crystal & case & functional & remark & result \\
\hline
Si & carbon at an interstitial site ($\mathrm{C_{i}}$), charge -1, spin 1/2, about Cs symmetry, nucleus: Si with 1 C at 1.81 Å and 3 Si at 2.32 to 2.44 Å, 2.71 Å from the atom with the most spin & HSE & the isotropic part lacks core polarization & ²⁹Si principal hyperfine coupling constant (smallest in magnitude) -44.1 MHz; ²⁹Si hyperfine parameter A$_2$ (principal values ordered by magnitude) -44.7 MHz; ²⁹Si HF tensor principal value A$_{ii}$ (largest in magnitude) -46.9 MHz \\
dissociation of adsorbed Ru(CH$_2$CHCHCH$_2$) into adsorbed Ru(CH$_2$CHCHCH) and H on O-precovered Ru(0001) (11.8 O atoms per nm²) & 1.02 nm² cell & rev-vdW-DF2 & this method missed its lab check on clean surfaces' barriers; the barrier may be too high, as the path starts above the reactants' lowest state; it binds differently on the clean surface & coverage-induced shift of the transition-state energy from its clean-surface value, both relative to the gas phase 1.80 eV \\